DFT results

[DFT-r2SCAN] Sn in bcc Mo at the Σ = 3 symmetric tilt boundary, GB plane (112), rotation axis [1-10], 1 solute atom per 0.73 nm² (remark: this method missed its lab check): segregation energy from a substitutional site in bulk Mo (negative if bound) (most stable site) = -0.26 eV
[DFT-r2SCAN] Ti at the coincidence boundary between Mo (110) and hexagonal wurtzite AlN (000-1) terminated by N, on the most open Mo position, 1 solute per 0.84 nm², 6:5 surface-cell ratio, 19.5° in-plane rotation, AlN under 1.4% and -0.6% strain (remark: not checked against measurements; an idealized interface, with no sites tried inside the AlN): segregation energy from a substitutional site in bulk Mo (negative if bound) = 0.14 eV